[EAM (force field)] purple plague (Al2Au) (Fm-3m), +1.6% uniaxial strain along [001], other dimensions held: lowest optical phonon at the zone centre (negative if imaginary) = 159.1 cm⁻¹
[DFT (PBEsol)] Cu8HfSrGe2 (Cmmm), -1.6% biaxial strain in the (010) plane (remark: doubtful): energy relative to the unstrained cell = 5.695 meV/atom
[DFT (PBE)] Ti2NbHf2C5 (R3m), -0.75% biaxial strain in the (0001) plane: strain normal to the (0001) plane = 0.414 %
[WC] Cs5RbCl6 (P2/m): volume = 32.6 Å³/atom